At the HISS level, vanadium (V, which isn't a vacancy) on Si's site next to a vacancy of C in 4H-SiC (P63mc) (on the hexagonal site of C and the hexagonal site of Si, net spin 1 μB at charge 0 and 0 μB at charge -1) (remark: the spin is unsure) shows a ΔQ in the one-dimensional configuration coordinate diagram (0/-1) of 1.65 amu^½ Å and a largest single-atom relaxation between charge states 0 and -1 of 0.14 Å.
At the r²SCAN level, Mg on Si's site next to interstitial Li in α-quartz SiO2 (P3221) (net spin 1 μB at charge +2 and 2 μB at charge +1, in a metastable form at charge +1) (remark: it has rearranged away from the named sites; the same atoms are lower as another defect; one charge would lose its carrier to a band) shows a ΔQ in the one-dimensional configuration coordinate diagram (+2/+1) of 7.83 amu^½ Å and a largest single-atom relaxation between charge states +2 and +1 of 0.85 Å.